First-principles data

According to DFT-HSE06, CdPbAs2 (space group Amm2) has a mean density of states in a window of roughly ±0.4 eV centred on EF of 0.158 states/eV per atom.
At the DFT-PBEsol level, Fe9Al8In4 (space group P1) (+2.25% biaxial strain in the (100) plane, other dimensions held) shows a mean density of states in a window of roughly ±0.4 eV centred on EF of 0.625 states/eV per atom, a spin polarization near EF of -39.72 %, a largest on-site spin moment of 2.177 μ_B, a strain energy of 12.99 meV/atom and a mean biaxial stress (tension positive) of 6.018 GPa.